[r2SCAN+rVV10] a 6-atom Cu cluster on bare GaAs(110), lowest flat-lying form (remark: the flat form isn't level): closest Cu···Cu contact within the cluster = 2.26 Å, closest contact with a surface As atom = 2.25 Å, Σq_Bader over the cluster atoms = 0.11 e, net Hirshfeld spin moment of the cluster = 0.0 μB, cluster–substrate binding energy excluding the relaxation of the detached cluster (positive = bound) = 8.49 eV
[PBE0-D3(BJ)/SMD//B3LYP-D4] aqueous-phase splitting by the OH⁻ ion of the Ga–N linkage in the [Ga(OH)₃–NH₂]⁻ cluster representing GaN at high pH, 3 further explicit waters, etchant at 1 mol/L, hydrolysis (remark: this method missed its lab check; the change with temperature is unreliable; continuum solvation is poor at so high a charge; the metal has fewer neighbors than in many solids, so may react far more easily than its film; the metal may hold too few waters; ωB97M-V's barriers on metals are below measured ones): log10(k_Eyring/s⁻¹) per bond at 80 °C with 1 mol/L etchant = 8.3
[HSE] wurtzite Al₀.₇₅Sc₀.₂₅N with germanium substituted on 12.5% of cation sites and a compensating cation-vacancy concentration of 4.17% of cation sites, stress-free, one quasi-random Al28Sc12Ge6N48 cell (remark: not checked against measurements): a-axis lattice parameter = 3.238 Å, lattice parameter c = 4.999 Å
[ωB97M-V//ωB97X-D3(BJ)] unimolecular decomposition NiOF⁻ → F⁻ + NiO in vacuum (remark: not checked against measurements; the double hybrid and the other functionals disagree): dissociation energy at 0 K = 4.34 eV
[BEEF-vdW + harmonic transition-state theory on rescaled rev-vdW-DF2 geometries and vibrations] outward diffusion of H at the ferromagnetic Ni(111) surface, 2.1 H atoms/nm², from its most stable site 2.15 to 4.3 Å deep to that up to 2.15 Å deep, no tunneling: lg(k/s⁻¹) at 200 °C = 7.6, lg(k/s⁻¹) at 300 °C = 8.6, lg(k/s⁻¹) at 400 °C = 9.2
[transition-state theory on r2SCAN+rVV10] hydrogenated a-SiCN containing 39 atom % H (Si₃₆N₂₂C₂₈H₅₄ supercell), reaction Si-C + HCl → Si-Cl + H-C of one molecule with one Si-C bond, at one 1.92 Å bond picked for a low transition state, with the attacked Si bonded to 2 N and 2 C, and the leaving C to 1 H and 3 Si at angles of 93°, 102° and 146° to the bond (remark: not checked against measurements; the glass is a bond-switching model; the highest of 2 saddles; rough, as the saddle's unstable mode wasn't resolved; no tunnelling or back reaction): log10 prefactor (s⁻¹, incl. ZPE term, 900 °C) = 11.1
[r²SCAN] a-InZnO (In:Zn = 5:1), In atom (bonded to 5 O; 3.73 Å from the defect) at interstitial H (charge +1; as a hydroxyl; nearest metals In at 2.5 Å, In at 2.7 Å, In at 2.8 Å, In at 2.8 Å and In at 2.9 Å) (remark: not checked against measurements; a learned potential made the glass; without the cell's charged background, about 0.2 eV higher per unit of positive charge; with the core hole its sign may differ): In 1s XPS binding energy shift (initial-state approximation) referenced to the mean of all In sites in the defect-free film = 0.01 eV, change in the atom's initial-state In 1s binding energy on introducing the defect = -0.03 eV
[r2SCAN+rVV10] initially clean Si(111)-(2×2) adatom–rest-atom surface after adsorption of 10.4 H atoms per nm², 1.53 nm² cell (remark: a rebuilt layer, which a real surface needn't reach; from a provisional projection): mean ICOHP of the intact Si–Si back bonds before modification, for surface Si bonded to 1 H of the added atoms = -5.18 eV, ⟨ICOHP⟩ of intact Si–Si backbonds, after modification, surface Si with 1 added H = -5.55 eV
[r2SCAN+rVV10] vacancy-compensated Sc-doped Hf₀.₅Zr₀.₅O₂ (monoclinic, P21/c) with 6.25% Sc on cation sites and 1.56% vacancies on O sites, clamped to the polar phase's (001) plane at -2% biaxial strain, in its own lowest orientation, one quasi-random Hf15Zr15Sc2O63 cell (remark: not checked against measurements): relative energy with respect to the ferroelectric Pca2_1 film = -28.2 meV per formula unit
[r2SCAN+rVV10] RuO₂(110)-supported Co_5 cluster (bare support), unreacted with the surface (remark: this method missed its lab check; the slab's magnetism may be an artefact): energy of the heaped or upright form less the flat-lying form = 0.19 eV
[RPA@PBEsol//r2SCAN+rVV10] HCl adsorbate on a free graphene layer, coverage 0.77 per nm², intact (remark: not checked against measurements): E_slab+ads − E_slab − E_ads,free = -0.12 eV
[r²SCAN] tungsten impurity at the Σ5 (310)[001] symmetric tilt boundary in fcc rhodium, substituting for Rh, 1.09 solute atoms per nm²: minimum W-Rh distance = 2.61 Å, Bader charge on the tungsten solute = 1.21 e, extra boundary-normal displacement of the grains compared with the clean boundary (positive = expansion) = 0.01 Å
[HSE06 on r2SCAN geometries] 3C-SiC (F-43m) with As on 6.25% of the C sites (3.0×10²¹ cm⁻³), periodic array of neutral dopants, at the undoped r2SCAN lattice, no spin-orbit coupling (remark: not checked against measurements; the Fermi level is uncertain): EF − EC = 0.850 eV
[B2GP-PLYP-D3(BJ)//ωB97X-D3(BJ)] gaseous GaCl2I, name: dichloroiodogallium (remark: not checked against measurements): IP_ad = 9.82 eV, adiabatic electron affinity = 1.95 eV
[r2SCAN-D4//ωB97X-D3(BJ)] gas-phase dissociative electron attachment e⁻ + GeCl2(NEtMe) → GeCl2⁻ + NEtMe (remark: not checked against measurements): reaction threshold energy from thermochemistry at 0 K = -0.29 eV
[DD-RSH-CAM] In₃AlAs₄ (space group P4̄3m), substitutional iron on the indium site (Fe_{In}), an ordered alloy (remark: this method missed its lab check on levels): emission FWHM at room temperature for electron capture in charge state 0 = 0.22 eV
[r²SCAN] V_O–Cl complex near the a-SiO₂/a-InGaZnO₄ interface, 6.4 Å into the amorphous InGaZnO4 from interface 1 (remark: one site in one model; a nearby site is lower; a lower state of another sort isn't counted; a lower structure may be missing; not checked against measurements): passivation reaction energy at the midgap Fermi level of amorphous InGaZnO₄, chemical potential set by Cl₂ molecules (negative if exothermic) = -1.26 eV, energy change on passivation from HCl, evolving 1/2 H₂, with the Fermi level at midgap of amorphous InGaZnO₄ (exothermic < 0) = -0.30 eV
[ωB97M-V/C-PCM//B3LYP-D4] H₂PO₄⁻-induced splitting of In(OH)₂(H₂O)-OIn(OH)₂(H₂O) (In₂O₃ model cluster) at its In–O bond under aqueous conditions, 3 further explicit waters, etchant at 1 mol/L, an alternative to the lowest path found, a path on which the metal first binds the new group (remark: this method missed its lab check; rough, as a constrained structure stands in for a saddle; the metal has fewer neighbors than in many solids, so may react far more easily than its film; the metal may hold too few waters; ωB97M-V's barriers on metals are below measured ones; forms with a further bridge, which can be much lower, were left out): largest free energy barrier at 25 °C measured from the reactants or any preceding minimum = 61.9 kJ/mol
[HSE] monoclinic HfO2 (space group P21/c), interstitial Ta, charge -2, spin 1/2, about C1 symmetry, nucleus: Ta with 5 O at 2.12 to 2.22 Å and 3 Hf at 2.56 to 2.84 Å, part of the defect and with the most spin (remark: transition-metal guests' couplings missed their lab check; this charge is never the stable one; the orbital term is left out, and may be large; the isotropic part lacks core polarization; in a test radical the isotropic part was over 25% off the all-electron value): ¹⁸¹Ta anisotropic hyperfine parameter b (A∥ = a + 2b) = 40.2 MHz
[PBE0-D3(BJ)] the gas-phase reaction TaCl4(dmae) → TaCl4 + dmae, dmae: 2-dimethylaminoethoxo: d_reactant(Ta-O), leaving ligand = 1.870 Å, d_reactant(Ta-N), leaving ligand = 2.471 Å, sum of Wiberg-Mayer bond orders to the leaving ligand = 1.36, atoms-in-molecules (AIM) charge on the leaving ligand in the reactant = -0.39 e, electronic dissociation energy to unrelaxed fragments = 614 kJ/mol
[DD-PBE0 on r2SCAN geometries] excess Zn atom in non-crystalline ZrO₂, charge 0, mean over cells' lowest sites (remark: not checked against measurements; a learned potential made the glass; charge or spin leaves the guest in some cells): incorporation energy relative to an isolated Zn atom = 0.50 eV
[r2SCAN-D4//ωB97X-D3(BJ)] the gas-phase dissociative ionization e⁻ + MoCp(CO)3 → MoCp(CO)2⁺ + CO + 2 e⁻ (remark: not checked against measurements; a ground state's spin is unsure): reaction threshold energy from thermochemistry at 0 K = 9.31 eV
[DD-PBE0 on HSE06 geometries] HZO (space group Pc), substitutional gallium on the hafnium site (Ga_{Hf}), polar orthorhombic phase, Hf and Zr in alternate (001) planes, charge -2, spin 1/2, about C1 symmetry, nucleus: O with 2 Zr at 2.11 to 2.17 Å, 1 Hf at 2.18 Å and 1 Ga at 2.28 Å, 2.28 Å from the atom with the most spin (remark: this charge is never the stable one): ¹⁷O hyperfine coupling (Axx + Ayy + Azz)/3 = -82.9 MHz, ¹⁷O anisotropic hfi parameter (A∥ − a)/2 = -5.75 MHz, CQ(¹⁷O) = 0.74 MHz, spin density integrated over the atom's Voronoi cell = 0.058 electrons
[ωB97M-V//ωB97X-D3(BJ)] loss of Cl⁺ from gas-phase CF₂Cl₂⁺ leaving neutral CF₂Cl (remark: not checked against measurements): dissociation energy at 0 K = 4.90 eV
[optB88-vdW//r2SCAN+rVV10] bare W(110), reaction HfCl4 → HfCl3* + Cl* at a full inhibitor layer of C6H6 (bound by C6H6 → C6H5* + ½ H2; 2.7 per nm²), 1.48 nm² cell (remark: not checked against measurements): reaction energy with the products still adsorbed, referenced to the separated reactants = -0.45 eV
[r2SCAN+rVV10//rev-vdW-DF2] SiBrI adsorbed on C49 TiSi₂(021) with Si termination (a < c < b setting) (remark: the same calculation in rev-vdW-DF2 missed its lab check): formation energy w.r.t. HBr(g) + SiH₄(g) + HI(g) + H₂(g) = -2.38 eV
[ωB97M(2)//PBE0-D3(BJ)] gas-phase reaction WCl(OH)5 → WCl(OH)4 + OH (remark: not checked against measurements): bond dissociation enthalpy (BDE) at 298 K = 313.7 kJ/mol
[HSE06 ΔSCF on r2SCAN geometries] a-InGaZnO₄ model prepared by cooling at 3 K/ps, O atom (neighbours Zn at 1.94 Å (which has 5 O), Zn at 2.01 Å (4 O), In at 2.13 Å (5 O), Zn at 2.14 Å (4 O); 2.44 Å from the defect) at interstitial H (charge -1; as H on metal; nearest metals Zn at 1.6 Å, Zn at 1.7 Å, Ga at 2.7 Å, In at 2.9 Å and In at 3.3 Å) (remark: not checked against measurements; a learned potential made the glass; usually not the lowest form at this charge; without the cell's charged background, about 0.2 eV higher per unit of positive charge): O 1s core-level shift (CLS) from the mean O binding energy in the pristine film = -0.83 eV
[transition-state theory on ωB97M-V//r2SCAN+rVV10] dried amorphous SiO2, with strained, exposed Si and 1.4 free OH per nm², reaction MoO2Cl2 → MoO2Cl2* (in which the surface's O-Si bond parts) at a full inhibitor layer of butanethiol (bound by BuSH → C4H9S* + H*; 0.7 per nm²), 1.45 nm² cell, gas at 10 Pa (remark: not checked against measurements; an unconfirmed saddle; one patch of a glass that a learned potential made; the product can fall back, so it assumes a further step that takes 1 s; the slab has a lower form; with estimated vibrations): log10 of the net turnover frequency in s⁻¹ at 250 °C, neglecting competing reactions = -0.9, log10 of the net turnover frequency in s⁻¹ at 400 °C, neglecting competing reactions = -3.8, log10 of the net turnover frequency in s⁻¹ at 550 °C, neglecting competing reactions = -5.6
[r²SCAN] zirconium oxide (space group P4₂/nmc), cobalt interstitial (Coᵢ): nearest-neighbour Co–O distance, charge state +7 = 1.75 Å, nearest-neighbour Co–O distance, charge state +6 = 1.78 Å, nearest-neighbour Co–O distance, charge state +5 = 1.85 Å, nearest-neighbour Co–O distance, charge state +3 = 1.89 Å, nearest-neighbour Co–O distance, charge state 0 = 2.00 Å, nearest-neighbour Co–O distance, charge state -1 = 1.96 Å
[r2SCAN+rVV10] free-standing h-BN monolayer with one six-membered ring removed, plus one Cd adatom (remark: not checked against measurements; the atom falls into the opening, which then holds it; leaving the opening costs more): permeation barrier across the sheet, referenced to the landing site = 0.00 eV
[r2SCAN+rVV10//rev-vdW-DF2] elementary step CH₃OH* + Cl* → CH₃O* + HCl* on Mo(321) (remark: not checked against measurements): ΔE_rxn (species adsorbed separately) = 1.13 eV